{"compound": "Pb4SnTeS4", "space_group": "R3m, #160", "method": "HSE06+D3", "theoretical bandgap [eV]": 0.45}
{"compound": "indium aluminum nitride InAl2N3", "space_group": "P63mc, #186", "method": "r2SCAN+rVV10", "theoretical bandgap [eV]": 1.70}
{"compound": "AgBiS", "space_group": "Pnma", "method": "DFT-r2SCAN", "theoretical bandgap [eV]": 0.13}
{"compound": "barium iron fluoride BaFeF4", "space_group": "Cmc21, #36", "method": "DFT-HSE06", "theoretical bandgap [eV]": 4.01}